DFT results

1. Y2Pt4Ge3Si in #115, neutral interstitial H atom (H_i), 30-atom host supercell, chemical potentials taken from the elemental phases: r2SCAN ΔEf 0.4 eV
2. Mg2Pb2SnS5 in #160, neutral S monovacancy (V_S) (site 5 of 5), 30-atom host supercell, chemical potentials taken from the elemental phases: r2SCAN ΔEf 2.9 eV